Simulation summary

r2SCAN+rVV10 run on bare Ru(0001) surface, reaction [C6H5O]* + Hf(NMe2)4 → NMe2* + [C6H5O]Hf(NMe2)3* (Hf(NMe2)4 = tetrakis(dimethylamido)hafnium) at a full inhibitor layer of phenol (bound by phenol → C6H5O* + ½ H2; 2.5 per nm²), less one molecule per cell,, supercell area of 1.57 nm² (remark: an unconfirmed saddle) finished: length of the reacting Hf–O bond in the transition-state structure = 2.13 Å, length of the reacting Hf–N bond in the transition-state structure = 3.24 Å, length of the reacting N–Ru bond in the transition-state structure = 3.01 Å
r2SCAN+rVV10 run on bare W(110), reaction [C3H5O]* + Hf(NMe2)4 → NMe2* + [C3H5O]Hf(NMe2)3* (Hf(NMe2)4 = tetrakis(dimethylamido)hafnium) at a full inhibitor layer of acetone (bound by acetone → C3H5O* + ½ H2; 4.7 per nm²), less one molecule per cell,, 1.48 nm² cell (remark: an unconfirmed saddle) finished: length of the reacting Hf–O bond in the transition-state structure = 2.71 Å, length of the reacting Hf–N bond in the transition-state structure = 2.16 Å, length of the reacting N–W bond in the transition-state structure = 3.48 Å
r2SCAN+rVV10 run on a-HfO2 slab with 6.7 surface OH per nm², reaction HfCl4 → HfCl3* + Cl* at a full inhibitor layer of 1-hexyne (bound by BuCCH + OH* → C6H9* + H2O; 5.0 per nm²), less one molecule per cell,, supercell area of 1.19 nm² (remark: one patch of a glass that a learned potential made) finished: length of the reacting Hf–O bond in the transition-state structure = 2.35 Å, shorter active Cl-Hf distance in the transition state = 2.65 Å, longer reacting Cl–Hf bond distance at the saddle point = 3.00 Å